Simulation summary

According to G0W0@r2SCAN, Li2BaSnS4 [I-42m] has a theoretical direct–fundamental quasiparticle gap difference (G₀W₀, electron–hole interaction neglected) of 0.00 eV.

At the r2SCAN+U level, Ni3Mn3V4O16 [R32] (remark: the magnetic order is undecided) shows a site magnetic moment (max.) of 4.10 μ_B, a Js of 0.24 T and an energy advantage of parallel spin alignment over the best alternative arrangement of -5 meV per magnetic atom.